crystal	symmetry	theory	result
magnesium hydrogen selenite	P21/c	r2SCAN	nearest-neighbour bond length d(H–O) 1.01 Å; nearest-neighbour bond length d(Se–O) 1.66 Å; nearest-neighbour bond length d(Mg–O) 2.05 Å
Mn5 O8 V1	C2/m	r²SCAN+U	nearest-neighbour bond length d(V–O) 1.71 Å; nearest-neighbour bond length d(Mn–O) 1.89 Å